DFT results

We ran harmonic transition-state theory on optB88-vdW//rev-vdW-DF2 on the reaction Ru(CH2CHCHCH2)(PhEt)* → Ru(PhEt)* + CH2CHCHCH2* on Ru(0001) precovered with 10.1 H per nm² (1.59 nm² cell, PhEt: ethylbenzene) (remark: the same calculation in rev-vdW-DF2 missed its lab check on clean surfaces' barriers; the barrier may be far too high, as the path may not begin at the reactant's lowest pose; the search may have missed a lower arrangement of the layer; the saddle is mainly another motion than the bond's breaking; may be too fast, as any rise to the separated fragments isn't counted) and found that its log10(kf/s⁻¹) at 200 °C is -1.9, its log10(kf/s⁻¹) at 300 °C is 1.0, its log10(kf/s⁻¹) at 400 °C is 3.0 and its log10 of the reactive sticking coefficient at 300 °C, neglecting site blocking by the layer is 0.0.

We ran harmonic transition-state theory on rev-vdW-DF2 on the reaction CHOH* → HCO* + H* on Sc/Si-terminated ScSi(010) (axes c < a < b) (remark: this method missed its lab check on barriers; the program warned about an electronic state) and found that its log10(kf/s⁻¹) at 200 °C is 9.1, its log10(kf/s⁻¹) at 300 °C is 9.9, its log10(kf/s⁻¹) at 400 °C is 10.4 and its log10(k_rev/s⁻¹) at 300 °C, per site at unit coverages is -3.3.

When the bond scission of adsorbed CH2CH2CH2C that gives CHCH2CH2C* and H* on iridium (211) is calculated with harmonic transition-state theory on optB88-vdW//rev-vdW-DF2 (remark: the same calculation in rev-vdW-DF2 missed its lab check on barriers), the log10(kf/s⁻¹) at 200 °C is 10.8, the log10(kf/s⁻¹) at 300 °C is 11.2, the log10(kf/s⁻¹) at 400 °C is 11.5 and the log10(k_rev/s⁻¹) at 300 °C, per site at unit coverages is 7.1.

When the reaction MoH2(cyclo[C(CH2CH2)CHCHCHCH])(EtCp)* → MoH2(EtCp)* + cyclo[C(CH2CH2)CHCHCHCH]* on Mo(110) is calculated with harmonic transition-state theory on r2SCAN+rVV10//rev-vdW-DF2 (remark: the same calculation in rev-vdW-DF2 missed its lab check on barriers), the log10(kf/s⁻¹) at 200 °C is 10.4, the log10(kf/s⁻¹) at 300 °C is 10.9, the log10(kf/s⁻¹) at 400 °C is 11.2 and the log10(k_rev/s⁻¹) at 300 °C, per site at unit coverages is 5.8.

When the elementary step *Al(N(CH3)2)2Cl → *Al(N(CH3)2)Cl + *N(CH3)2 over the Al–Co-terminated CoAl (110) facet is calculated with harmonic transition-state theory on optB88-vdW//rev-vdW-DF2 (remark: the same calculation in rev-vdW-DF2 missed its lab check on barriers; the barrier may be far too high, as the path may not begin at the reactant's lowest pose), the log10(kf/s⁻¹) at 200 °C is 5.1, the log10(kf/s⁻¹) at 300 °C is 6.3, the log10(kf/s⁻¹) at 400 °C is 7.2, the log10(k_rev/s⁻¹) at 300 °C, per site at unit coverages is 7.0 and the log10 of the reaction probability per gas-surface collision at 300 °C is 0.0.

When the reaction ScCp2* + AlH(CH3)2Cl* → Sc(CH3)Cp2* + AlH(CH3)Cl* on Al/Sc-terminated Al3Sc(111) is calculated with harmonic transition-state theory on optB88-vdW//rev-vdW-DF2 (remark: the same calculation in rev-vdW-DF2 missed its lab check on barriers; only an estimate, as no saddle converged), the log10 of the forward rate constant in site⁻¹ s⁻¹ at 200 °C and unit coverages is 0.5, the log10 of the forward rate constant in site⁻¹ s⁻¹ at 300 °C and unit coverages is 2.5, the log10 of the forward rate constant in site⁻¹ s⁻¹ at 400 °C and unit coverages is 3.9 and the log10(k_rev/s⁻¹) at 300 °C, per site at unit coverages is 5.8.

When the reaction CH2OH* → CHOH* + H* on Rh(111) is calculated with harmonic transition-state theory on optB88-vdW//rev-vdW-DF2 (remark: the same calculation in rev-vdW-DF2 missed its lab check on barriers), the log10(kf/s⁻¹) at 200 °C is 9.0, the log10(kf/s⁻¹) at 300 °C is 9.6, the log10(kf/s⁻¹) at 400 °C is 10.1 and the log10(k_rev/s⁻¹) at 300 °C, per site at unit coverages is 7.0.

When the reaction MoBr4* → MoBr3* + Br* on Mo/N-terminated β-Mo2N(001) is calculated with harmonic transition-state theory on r2SCAN+rVV10//rev-vdW-DF2 (remark: the same calculation in rev-vdW-DF2 missed its lab check on barriers; may include the slab's own magnetism; it probably has a faster way to split; a reactant or product has no intact minimum), the log10(kf/s⁻¹) at 200 °C is 4.5, the log10(kf/s⁻¹) at 300 °C is 5.9 and the log10(kf/s⁻¹) at 400 °C is 7.0.

We ran harmonic transition-state theory on RPBE//rev-vdW-DF2 on the reaction CH2N* → CH2* + N* on W(110) and found that its log10(kf/s⁻¹) at 200 °C is 3.7, its log10(kf/s⁻¹) at 300 °C is 5.4, its log10(kf/s⁻¹) at 400 °C is 6.6 and its log10(k_rev/s⁻¹) at 300 °C, per site at unit coverages is -2.1.

We ran harmonic transition-state theory on rev-vdW-DF2 on the reaction cyclo[CH(CH2CH3)CH2CH2CH2CH2]* → cyclo[C(CH2CH3)CH2CH2CH2CH2]* + H* on Si-terminated NiSi2(111) (remark: this method missed its lab check on barriers) and found that its log10(kf/s⁻¹) at 200 °C is -3.1, its log10(kf/s⁻¹) at 300 °C is -0.4, its log10(kf/s⁻¹) at 400 °C is 1.4, its log10(k_rev/s⁻¹) at 300 °C, per site at unit coverages is -1.9 and its log10 of the reaction probability per gas-surface collision at 300 °C is -12.8.

We ran harmonic transition-state theory on rev-vdW-DF2 on the reaction BBB* → B2* + B* on Al-terminated RuAl(100) (remark: this method missed its lab check on barriers; the saddle has no imaginary mode on a rigid slab) and found that its log10(kf/s⁻¹) at 200 °C is -7.1, its log10(kf/s⁻¹) at 300 °C is -3.6, its log10(kf/s⁻¹) at 400 °C is -1.2 and its log10(k_rev/s⁻¹) at 300 °C, per site at unit coverages is 12.6.

When the elementary step cyclo[CH2CH2CH2CHCH]* ⟶ cyclo[CH2CH2CHCHCH]* + H* on the Si-terminated (111) facet of TiSi2 in the C54 structure is calculated with harmonic transition-state theory on r2SCAN+rVV10//rev-vdW-DF2 (remark: the same calculation in rev-vdW-DF2 missed its lab check on barriers), the log10(kf/s⁻¹) at 200 °C is 3.5, the log10(kf/s⁻¹) at 300 °C is 5.3, the log10(kf/s⁻¹) at 400 °C is 6.5, the log10(k_rev/s⁻¹) at 300 °C, per site at unit coverages is 7.4 and the log10 of the reaction probability per gas-surface collision at 300 °C is -5.5.